First-principles data

K$_{2}$PdP$_{2}$(0 1 0) surface (Cmcm) | r2SCAN+rVV10 | surface energy γ: 0.48 J m-2
MoB (molybdenum monoboride) (Pnma), spin-orbit: if heavy | r²SCAN | logarithmic average phonon frequency ω$_{log}$ in r2SCAN, including any spin-orbit correction: 24.1 meV | r2SCAN London penetration depth λ$_{L}$ in the clean limit, including any SOC correction: 45 nm | clean-limit coherence length: 28 nm | r2SCAN Fermi-surface spread of the superconducting gap Δ$_{k}$, including any spin-orbit correction: 36 % | λ$_{ep}$⟨(ħω)²⟩ in r²SCAN, including any correction for spin–orbit coupling: 998 meV²
Pd$_{6}$SiSe$_{2}$ (P$\bar{6}$2m) | PBEsol | bulk modulus K: 155 GPa
Na2BaO (I4/mmm) | PBEsol | electron-phonon resistivity at 300 K: 10.6 μΩ-cm
Cs$_{3}$TaTe$_{2}$S$_{2}$ (Pnma), temperature: 300 | r2SCAN+rVV10 | κ$_{L}$ along the highest-κ direction at 300 K (r2SCAN, BTE): 0.26 W/m-K | isotopically pure average lattice thermal conductivity at 300 K (r2SCAN, BTE): 0.23 W/m-K | four-phonon contribution to the total scattering rate of heat-carrying phonons at 300 K (BTE, r2SCAN): 20.4 % | κ-weighted median phonon MFP (r2SCAN, BTE, 300 K): 9.1 nm | phononic thermal conductivity κ$_{ph}$ parallel to the crystallographic a axis at 300 K from the BTE at the r2SCAN level: 0.26 W/m-K | b-axis κ$_{l}$ at T = 300 K obtained by solving the BTE with the r²SCAN functional: 0.19 W/m-K
Ca$_{2}$OBr$_{2}$(1 0 1) surface (Pnma) | r²SCAN | surface energy γ: 0.22 J m-2
KYHf$_{2}$N$_{4}$ (R$\bar{3}$m) | r²SCAN | ΔH$_{f}$: -1.69 eV/atom
Li$_{22}$Cu$_{7}$Ge$_{7}$Te$_{4}$ (R3m) | r2SCAN+rVV10 | mass per unit volume: 4.32 g/cm³ | signed distance to the hull of all other phases (positive above): 43 meV/atom | cohesive energy (E$_{coh}$): 3.11 eV/atom | electronic density of states at the Fermi level N(E$_{F}$): 0.19 per eV per atom
Lu$_{6}$IrO$_{12}$ (R$\bar{3}$) | r²SCAN | shear modulus: 74 GPa | modulus of elasticity: 193 GPa
K$_{5}$Na$_{2}$LiSi$_{8}$ (Pbca) | r²SCAN | shear modulus: 8 GPa | modulus of elasticity: 21 GPa
V$_{2}$MnCo$_{2}$NiSb$_{3}$ (Imm2) | r²SCAN | mean atomic volume: 16.5 A^3/atom
LaBeSi (P63/mmc) | r²SCAN | highest magnetic moment on any atom: 0.16 μ_B | spontaneous magnetization: 0.11 T | abs(P(E$_{F}$)): 30 %